DFT results

ordered Sn0.5Ge0.5 (space group P63/mmc, No. 194)
functional: WC
remark: doubtful: it includes the strain energy of another functional's geometry
relative energy E_rel (reference: P2/c structure): 48.43 meV per atom

SiSn (space group P63/mmc)
functional: LAK
remark: doubtful: it includes the strain energy of another functional's geometry
relative energy E_rel (reference: P2/c structure): 112.2 meV per atom

M-YTaO4 (space group C2/c)
functional: LDA
remark: doubtful: it includes the strain energy of another functional's geometry
relative energy E_rel (reference: P2/c structure): 2.31 meV per atom